First-principles data

[DD-PBE0 on HSE06 geometries] c-Si, (Au_Si + F_i) complex, charge -1, spin 1/2, about Cs symmetry, nucleus: Si with 4 Si at 2.35 to 2.36 Å, 3.79 Å from the atom with the most spin (remark: sensitive to the k-mesh): spin density integrated over the atom's Voronoi cell = 0.033 electrons
[PBEsol on HSE06 geometries] HfSiO4 (I41/amd), N_O defect, charge 0, spin 1/2, about Cs symmetry, nucleus: Si with 3 O at 1.62 Å and 1 N at 1.71 Å, 1.71 Å from the atom with the most spin: spin density integrated over the atom's Voronoi cell = 0.013 electrons
[r2SCAN on HSE06 geometries] 4H-SiC (P63mc), Mn on Si's site, 4H polytype, charge -2, spin 5/2, on the hexagonal site of Si, about C3v symmetry, nucleus: C with 4 Si at 1.88 to 1.90 Å, 3.61 Å from the atom with the most spin, mean of 3 alike: spin density integrated over the atom's Voronoi cell = 0.006 electrons
[DD-PBE0 on HSE06 geometries] monoclinic ZrO2, (H_i + H_i) complex, charge -1, spin 1/2, about C1 symmetry, nucleus: Zr with 7 O at 2.06 to 2.28 Å, 3.32 Å from the atom with the most spin (remark: this charge is never the stable one): spin density integrated over the atom's Voronoi cell = 0.038 electrons
[PBEsol on HSE06 geometries] rutile SnO2 (P42/mnm), Si on Sn's site, charge +1, spin 1/2, about C2v symmetry, nucleus: Si with 5 O at 1.74 to 1.82 Å, part of the defect, 2.13 Å from the atom with the most spin: spin density integrated over the atom's Voronoi cell = -0.008 electrons
[PBEsol on HSE06 geometries] monoclinic HfO2, W_Hf defect, charge 0, spin 1, about C1 symmetry, nucleus: Hf with 7 O at 2.04 to 2.25 Å, 3.41 Å from the atom with the most spin, mean of 2 alike: spin density integrated over the atom's Voronoi cell = 0.011 electrons
[PBEsol on HSE06 geometries] zinc blende SiGe, C_i defect, an ordered alloy, charge +1, spin 1/2, about C2v symmetry, nucleus: Ge with 1 C at 1.88 Å and 2 Si at 2.33 Å, 1.88 Å from the atom with the most spin (remark: sensitive to the k-mesh): spin density integrated over the atom's Voronoi cell = 0.004 electrons
[r2SCAN on HSE06 geometries] HfZrO4 (hafnium zirconium oxide) (Pc), O_i defect, polar orthorhombic phase, Hf and Zr in alternate (001) planes, charge -1, spin 1/2, about C1 symmetry, nucleus: Hf with 8 O at 2.05 to 2.33 Å, 4.32 Å from the atom with the most spin (remark: this charge is never the stable one): spin density integrated over the atom's Voronoi cell = 0.018 electrons
[PBEsol on HSE06 geometries] wurtzite GaN (P63mc), interstitial Fe, charge +2, spin 2, about Cs symmetry, nucleus: Fe with 3 N at 1.93 to 2.08 Å and 6 Ga at 2.31 to 2.60 Å, part of the defect and with the most spin: spin density integrated over the atom's Voronoi cell = 3.121 electrons
[PBEsol on HSE06 geometries] alpha-quartz SiO2 (P3221), (P_Si + V_Si) complex, charge 0, spin 1/2, about C1 symmetry, nucleus: Si with 4 O at 1.60 to 1.62 Å, 3.59 Å from the atom with the most spin: spin density integrated over the atom's Voronoi cell = 0.000 electrons
[r2SCAN on HSE06 geometries] β-Si3N4, (C_N + O_i) complex, charge +2, spin 1/2, on the N site with 3 Si at a mean 1.73 Å, about C1 symmetry, nucleus: Si with 3 N at 1.70 to 1.72 Å and 1 C at 1.85 Å, 1.85 Å from the atom with the most spin: spin density integrated over the atom's Voronoi cell = -0.004 electrons
[DD-PBE0 on HSE06 geometries] InGaZnO4 (indium gallium zinc oxide) (P2/m), (Si_Ga + V_In) complex, Ga and Zn ordered in rows, charge -1, spin 1/2, on the In site with 6 O at a mean 2.19 Å, about C1 symmetry, nucleus: Si with 4 O at 1.62 to 1.68 Å, part of the defect, 3.82 Å from the atom with the most spin: spin density integrated over the atom's Voronoi cell = 0.000 electrons
[DFT-HSE06] zinc-blende GaAs (F-43m), vacancy of Ga next to interstitial H, charge 0, spin 1, about Cs symmetry, nucleus: Ga with 4 As at 2.45 to 2.47 Å, 2.45 Å from the atom with the most spin, mean of 2 alike (remark: the ground state is unsure): spin density integrated over the atom's Voronoi cell = 0.019 electrons, net s-electron spin within the atom's projector augmented-wave sphere = -0.003 electrons, l = 1 component of the spin population in the atom's PAW sphere = 0.009 electrons, d-orbital spin population in the atom's PAW sphere = 0.009 electrons
[DD-PBE0 on HSE06 geometries] zinc blende InP, In_i defect, charge +2, spin 1/2, about Td symmetry, nucleus: In with 4 P at 2.54 to 2.64 Å, 5.26 Å from the atom with the most spin, mean of 4 alike: spin density integrated over the atom's Voronoi cell = 0.055 electrons
[DD-PBE0 on HSE06 geometries] wurtzite AlN (P63mc), Ge_N defect, charge 0, spin 1/2, about C1 symmetry, nucleus: Al with 4 N at 1.87 to 1.90 Å, 4.83 Å from the atom with the most spin: spin density integrated over the atom's Voronoi cell = 0.006 electrons
[DFT-HSE06] sinoite (Si2N2O), V_N defect, charge 0, spin 1/2, about C1 symmetry, nucleus: Si with 1 O at 1.63 Å and 2 N at 1.72 to 1.75 Å, 3.22 Å from the atom with the most spin (remark: a lower, rearranged state exists; the state is in doubt): spin density integrated over the atom's Voronoi cell = 0.172 electrons, net s-electron spin within the atom's projector augmented-wave sphere = 0.038 electrons, l = 1 component of the spin population in the atom's PAW sphere = 0.056 electrons, d-orbital spin population in the atom's PAW sphere = 0.009 electrons